{"compound": "MgCd5S2Te4", "space_group": "P3m1", "method": "DFT (LDA)", "V/N [A^3/atom]": 29.3}